$\mathrm{Na_{Cu}}$ in anti-ReO3 copper nitride (1 in 24) was studied in DFT (PBEsol), where its substitutional energy equals -0.16 eV.
Within DFT (r2SCAN), Cu$_{9}$Pd$_{2}$Rh (space group P4/mmm) is found to have a near-Fermi-level density of states (DOS, window half-width ≈ 0.4 eV) of 0.549 states/eV per atom.
A (11-20) film of Ge$_{4}$C (about 7 Å thick ({110} on the underlying cubic axes), with Sn for the outermost Ge) was studied in DFT (PBEsol), where its mean NN distance equals 2.188 Å, its distance between the outermost atomic planes equals 7.324 Å and its nearest-neighbor distance between a substituted site and the rest of the film equals 2.664 Å.
Within SG4, CoNbHfSi$_{2}$ (space group C2/m) is found to have a near-Fermi-level density of states (DOS, window half-width ≈ 0.2 eV) of 0.577 states/eV per atom.
Ca$_{2}$PN$_{3}$ (001) (space group Cmce) (11.2 Å film) was studied in DFT (PBEsol), where its electron affinity (EA) equals 1.60 eV.
Within HSE12, HgGeSe (110) (space group Pmn2$_{1}$) (6.6 Å film) is found to have a theoretical E$_{g}$^dir of 1.516 eV.
CuAcF$_{6}$ (11-20) (space group R-3m) (10.7 Å film) was studied in HSE12, where its electron affinity (EA) equals 7.19 eV.
Within mBEEF, Cr$_{2}$GdSi$_{2}$ (100) (space group I4/mmm) (5.7 Å film) (remark: doubtful) is found to have a magnetic moment per atom of 2.08 μB per atom.